## Ga3AlAs4 [P3m1], (11-20) surface, 10.0 Å film
GGA-PBEsol results
specific surface energy: 0.63 J m⁻²

## EuGe2-type CaSi2(11-20) surface, 5.8 Å thin film
LDA results
remark: doubtful: it includes the strain energy of another functional's geometry
specific surface energy: 1.05 J m⁻²

## TaNbAsP(010) surface [Imm2], 10.2 Å thin film
r2SCAN+SOC results
remark: doubtful: it includes the strain energy of another functional's geometry
specific surface energy: 2.67 J m⁻²

## Hg2PBr(11-20) surface [R3m], 8.7 Å thin film
PET-OMat-S (machine-learned potential) results
specific surface energy: 0.02 J m⁻²

## monoclinic Nb6C5(110) surface, 9.0 Å thin film
GGA-PBEsol results
specific surface energy: 3.07 J m⁻²

## Fe2CoNi(010) surface [Cm], 7.5 Å thin film
r2SCAN+rVV10 results
remark: doubtful: it includes the strain energy of another functional's geometry
specific surface energy: 2.79 J m⁻²

## W2MoGeSi5(010) surface [Cm], 6.8 Å thin film
r²SCAN results
specific surface energy: 2.28 J m⁻²

## Ga3AsSb2 [I-4m2], (100) surface, 4.2 Å film
LDA results
specific surface energy: 0.58 J m⁻²

## TiNbRu2(110) surface [P4/mmm], 8.7 Å thin film
PET-OMat-S (machine-learned potential) results
specific surface energy: 2.26 J m⁻²

## NaCrSe2(11-20) surface [R-3m], 3.7 Å thin film
GGA-PBEsol results
specific surface energy: 0.52 J m⁻²

## In2GaAlAs4 [Cm], (010) surface, 8.3 Å film
r²SCAN results
remark: doubtful: it includes the strain energy of another functional's geometry
specific surface energy: 0.64 J m⁻²

## marcasite-type FeSe2 [Pnnm], (100) surface, 9.4 Å film
LDA results
remark: doubtful
specific surface energy: 1.94 J m⁻²

## NaAg4Br5 [C2/m], (100) surface, 17.9 Å film
GGA-PBE results
specific surface energy: 0.15 J m⁻²

## Ir4Pt(110) surface [I4/m], 8.6 Å thin film
LDA results
remark: doubtful: it includes the strain energy of another functional's geometry
specific surface energy: 3.78 J m⁻²

## ordered HgS0.5Te0.5(11-20) surface [R3m], 4.4 Å thin film
MACE-MPA-0 (machine-learned potential) results
specific surface energy: 0.05 J m⁻²

## TaSiC2(11-20) surface [P3m1], 9.7 Å thin film
GGA-PBEsol results
remark: doubtful: it includes the strain energy of another functional's geometry
specific surface energy: 2.06 J m⁻²

## PdNiGeSi(010) surface [Pmc2_1], 5.9 Å thin film
LDA results
specific surface energy: 1.90 J m⁻²

## CdSiNSb(11-20) surface [P3m1], 9.8 Å thin film
LDA results
remark: doubtful: it includes the strain energy of another functional's geometry
specific surface energy: 0.45 J m⁻²

## hcp Zn [P63/mmc], (0001) surface, 4.9 Å film
PBE+D3(BJ) results
specific surface energy: 0.83 J m⁻²
measured: surface energy = 0.575 J/m² (hcp, single crystal, (0001) face, cleavage)

## Zr3CN2(10-10) surface [P-3m1], 8.5 Å thin film
GGA-PBE results
specific surface energy: 2.57 J m⁻²

## ordered Ge0.5Si0.5O2(100) surface [Cmmm], 12.3 Å thin film
GGA-PBE results
specific surface energy: 0.96 J m⁻²

## PdSn4(110) surface [Ccce], 8.6 Å thin film
PET-OMat-S (machine-learned potential) results
specific surface energy: 0.46 J m⁻²

## MgTaNbO6(100) surface [P4_2nm], 7.2 Å thin film
MACE-MPA-0+D3(BJ) (machine-learned potential) results
specific surface energy: 1.24 J m⁻²

## rock-salt NaCl(001) surface, 11.2 Å thin film
CHGNet 0.3.0 (machine-learned potential) results
specific surface energy: 0.12 J m⁻²
measured: surface energy = 0.3 J/m² ((001) face, extrapolated to 0 K, cleavage or contact angle)

## L10 NiFe [P4/mmm], (110) surface, 5.2 Å film
GGA-PBE results
remark: doubtful: it includes the strain energy of another functional's geometry
specific surface energy: 2.61 J m⁻²

## PdTeSe(11-20) surface [P3m1], 7.9 Å thin film
GGA-PBE results
specific surface energy: 0.59 J m⁻²

## FePtNi(11-20) surface [P3m1], 5.3 Å thin film
LDA results
remark: doubtful: it includes the strain energy of another functional's geometry
specific surface energy: 2.84 J m⁻²

## CdO [F-43m], (110) surface, 7.2 Å film
GGA-PBEsol results
specific surface energy: 0.80 J m⁻²
measured: CdO (Fm-3m): mean surface energy = 0.5 J/m² (rough surface enthalpy from heat of dissolution of powder, heat of solution calorimetry)

## HfWO4(100) surface [Pmn2_1], 9.1 Å thin film
PET-OMAD-S (machine-learned potential) results
remark: doubtful: the cells may differ in a second way, such as a distortion that only some of them made, so their differences needn't come from the stated change
specific surface energy: 1.15 J m⁻²

## Co2PdNi(11-20) surface [R-3m], 6.4 Å thin film
GGA-PBEsol results
specific surface energy: 2.29 J m⁻²

## ordered Si1.5Ge0.5C(010) surface [Cc], 10.1 Å thin film
rSCAN results
remark: doubtful: it includes the strain energy of another functional's geometry
specific surface energy: 1.49 J m⁻²

## Hf4AgIn(100) surface [C2/m], 5.8 Å thin film
GGA-PBE results
specific surface energy: 2.72 J m⁻²